Simulation summary

## rhombohedral lanthanum aluminate, As dopant on a La site
r2SCAN results
distance from the As atom to its nearest neighbour, O (charge +2): 1.79 Å
displacement of the As atom from the lattice site (charge +2): 1.13 Å
distance from the As atom to its nearest neighbour, O (charge 0): 1.88 Å
displacement of the As atom from the lattice site (charge 0): 0.72 Å
distance from the As atom to its nearest neighbour, O (charge -1): 1.91 Å
displacement of the As atom from the lattice site (charge -1): 0.41 Å

## rhombohedral barium titanate, As dopant on an O site
r2SCAN results
distance from the As atom to its nearest neighbour, O (charge +7): 1.71 Å
displacement of the As atom from the lattice site (charge +7): 1.17 Å

## tungsten trioxide [P2_1/c], As dopant on an O site, occupying 4e with 2 W neighbours at an average 1.91 Å
DD-RSH-CAM results
remark: this charge state isn't settled
distance from the As atom to its nearest neighbour, O (charge +7): 1.76 Å
displacement of the As atom from the lattice site (charge +7): 2.03 Å

## beta-gallium oxide [C2/m], As dopant on an O site, Wyckoff position 4i, 3-fold coordinated by Ga, average bond length 1.87 Å
DD-RSH-CAM results
remark: this charge state isn't settled
distance from the As atom to its nearest neighbour, O (charge +7): 1.70 Å
displacement of the As atom from the lattice site (charge +7): 2.44 Å

## inverse spinel zinc orthostannate [P4_122], As dopant on an O site, 8d site, nearest neighbors 3 Zn + 1 Sn, mean bond length 2.04 Å
DD-RSH-CAM results
distance from the As atom to its nearest neighbour, O (charge +1): 1.93 Å
displacement of the As atom from the lattice site (charge +1): 0.66 Å
distance from the As atom to its nearest neighbour, Zn (charge 0): 2.33 Å
displacement of the As atom from the lattice site (charge 0): 0.40 Å
distance from the As atom to its nearest neighbour, Zn (charge -1): 2.28 Å
displacement of the As atom from the lattice site (charge -1): 0.36 Å